Computed values

| Crystal | Symmetry | System | Functional | Result |
|---|---|---|---|---|
| NbSb$_{2}$ (niobium diantimonide) | C2/m, #12 | (010) surface plane, d$_{slab}$ = 7.2 Å | r²SCAN | density of states within about 0.2 eV of the Fermi level 0.568 states/eV per atom |
| BeZn$_{2}$SSe$_{2}$ | P3m1, #156 | (11$\bar{2}$0) surface plane, d$_{slab}$ = 5.7 Å | r2SCAN+D4 | electron affinity 3.6 eV |
| ordered Si$_{0.5}$Ge$_{2.5}$N$_{4}$ | Pm, #6 | - | HSE06 | calculated band gap 4.0 eV |
| W2S3Se | P21/m | sheet, 2 layers | PBE+D3(BJ) | electron affinity 4.1 eV |